First-principles data

AuCd2GaO4 in Aem2 was studied in r2SCAN, where its D_calc equals 7.627 g/cm3, its nearest-neighbor distance averaged over all atoms equals 1.998 Å, its a-axis length equals 6.867 Å, its b-axis lattice constant equals 6.866 Å, its length of lattice vector c equals 10.26 Å and its mean Au–neighbor distance (4 nearest neighbors) equals 2.362 Å. a (110)-oriented AuAgIn surface in I4mm, No. 107 (film thickness 7.6 Å) was studied in MVS, where its density of states within about 0.2 eV of the Fermi energy equals 0.393 states/eV per atom. Within MACE-MPA-0 (machine-learned potential), a neutral Hf self-interstitial (Hfᵢ) in Hf₂CSi in P6₃/mmc, No. 194 (32-atom supercell, referenced to the pure elements) (remark: doubtful) is found to have an energy of formation of 1.29 eV. Within TM, a sheet of ZrTiI4 in Cm (2 layers) is found to have a theoretical band gap of 0.20 eV.